DFT results

KCr₃Se₃ (space group P6₃/m) / HSE06 / calculated band-gap energy 1.6 eV
Ti₈VSi₂ (space group C2/m) / r2SCAN / calculated band-gap energy 0.0 eV